DFT results

Crystal  Space group  Method  Permittivity at 633 nm (ε1)  Permittivity at 633 nm (ε2)
Sc$_3$Ir  Pnma, no. 62  r²SCAN  0.82  19